Sr6SeS5 (space group C2/m), H_{i} defect, in the growth regime where the defect forms most readily / r²SCAN+rVV10 with HSE06 band edges / defect formation energy of the +1 charge state for EF at the valence band edge: 0.02 eV / defect formation energy of the -1 charge state for EF at the valence band edge: 4.12 eV
Ag2InAlSe4 (silver indium aluminum selenide) (space group I-4), Sn_{In} defect / r²SCAN+rVV10 with HSE06 band edges / unpaired electron count at charge +1: 0.00 / unpaired electron count at charge 0: 1 / unpaired electron count at charge -1: 0.00
SrZnAsF (space group P4/nmm), (100) slab, terminated by SrZnAsF over SrZnAsF / r²SCAN / shift of the outer Sr atoms toward the vacuum, relative to the slab midplane: -0.20 Å / shift of the outer Zn atoms toward the vacuum, relative to the slab midplane: -0.28 Å / shift of the outer As atoms toward the vacuum, relative to the slab midplane: 0.11 Å / shift of the outer F atoms toward the vacuum, relative to the slab midplane: 0.05 Å
VTe4 (vanadium telluride) (space group P4/mcc) / r²SCAN+rVV10 / convex hull distance ΔE_hull: 86 meV atom⁻¹ / crystal binding energy relative to isolated atoms: 3.23 eV per atom / crystallographic density Dx: 6.35 g/cm3 / formation energy per atom including spin-orbit coupling: -0.237 eV per atom
CdCN2 (space group R-3m), In_{Cd} defect / HSE / ε(+/-) − Ev: 2.69 eV / Ec − ε(+/-): 0.94 eV
Na2Se3 (sodium selenide) (space group Pnma), Sb_{Se} defect, 4c site at fractional coordinates (0.38, 0.25, 0.2), growth optimized for forming this defect / r²SCAN with HSE06 band edges / defect formation energy of the +1 charge state for EF at the valence band edge: 0.88 eV / defect formation energy of the 0 charge state for EF at the valence band edge: 1.24 eV / defect formation energy of the -1 charge state for EF at the valence band edge: 2.45 eV
MgCd3Te4 (magnesium cadmium telluride) (space group I-42m), neutral v_{Cd} defect, Wyckoff position 4d at (0, 0.5, 0.25), in the Cd-rich limit / r²SCAN+rVV10 / total moment difference (final − initial): 0.0 Bohr magnetons
Ag2Ta4O11 (silver tantalum oxide) (space group R-3c) / r²SCAN with HSE06 band edges / EC − EF at the n-type dopability limit: 2.11 eV
LaMg2NbN4 (lanthanum magnesium niobium nitride) (space group Pmn2_1), Eu_{La} defect / r²SCAN with HSE06 band edges / ε(0/-) − Ev: 2.07 eV / Ec − ε(0/-): 1.44 eV
Ca2RuIrGe2 (calcium ruthenium iridium germanide) (space group Ibam), (010) slab, terminated by Ca over Ge / r²SCAN / surface energy per unit area: 0.5 J m⁻²
DyAl3 intermetallic (space group R-3m), (10-11) slab, terminated by Dy over Al / r²SCAN / workfunction: 3.7 eV
Sr5Ge3 (strontium germanide) (space group I4/mcm), (112) slab, terminated by half a layer of Sr over Sr / r²SCAN / mean in-plane tensile surface stress: 0.8 N/m
Co3Al2Si3 (space group P-1), (010) surface, ending in Si over Al / r²SCAN / local magnetic moment of the topmost Co atoms: 0.02 Bohr magnetons
wittichenite (BiCu3S3), (010) slab, terminated by CuS over Cu / r²SCAN / energy of occupied surface states above the valence band maximum: 0.10 eV / mean in-plane tensile surface stress: -0.1 N/m
Ca2Pd3In intermetallic (space group R-3m), (0001) slab, terminated by half a layer of In over Ca / r²SCAN / mean in-plane tensile surface stress: 2.1 N/m
Mg4ZnSe5 (magnesium zinc selenide) (space group R3m), v_{Mg} defect, 3a (0, 0, 0.4) / r²SCAN+rVV10 with HSE06 band edges / zero-phonon line for electron capture in charge state -1: 1.21 eV / lattice relaxation energy for electron capture by the -1 charge state: 0.55 eV / mean phonon energy ħω for electron capture at q = -1: 27 meV / lower limit of the Huang-Rhys parameter for electron capture at q = -1: 20.5 / classical ΔEb for nonradiative electron capture at charge -1: 0.20 eV / emission peak energy for radiative electron capture in charge state -1: 0.66 eV
hexagonal La2O3 (space group P-3m1), v_{O}–Y_{La} center / r²SCAN / ε(2+/+) − Ev: 3.19 eV / ε(+/0) − Ev: 3.53 eV / ε(0/2-) − Ev: 4.30 eV
BaSrCu2S2F2 (space group P4mm), (100) slab, terminated by BaCuSF over SrCuSF, from the bulk band edges / HSE / electron affinity χ: 0.6 eV
Ba2Pd(AsO4)2 (space group C2/m), (001) slab, terminated by O over O and Ba, from the bulk band edges / HSE / ionization potential (IP): 6.6 eV
Ba2ZnN2 (space group I4/mmm), N vacancy / DD-RSH-CAM (remark: further charges may be stable) / ε(+/0) − Ev: 1.65 eV / Ec − ε(+/0): 0.01 eV
brookite TiO2, Li_{i} defect, in the growth regime where the defect forms most readily / r²SCAN with HSE06 band edges (remark: further charges may be stable) / midgap formation energy: -1.15 eV
CaZrO3 (calcium zirconium oxide) (space group R-3), (10-14) slab, terminated by O over 2 O / r²SCAN / energy of occupied surface states above the valence band maximum: 0.49 eV / energy separation of unfilled surface states below the conduction-band bottom: 0.30 eV / mean in-plane tensile surface stress: 1.1 N/m
Rb2PtS2 (rubidium platinum sulfide) (space group Immm), (010) slab, terminated by S over Rb2Pt, from the bulk band edges / HSE / electron affinity χ: 2.7 eV
BiMg2O2(PO4) (space group Pnma), N on O's site, site 4c at 0.26 0.25 0.31 / HSE / ε(+/0) − Ev: 1.09 eV / Ec − ε(+/0): 3.99 eV / ε(0/-) − Ev: 2.38 eV / Ec − ε(0/-): 2.70 eV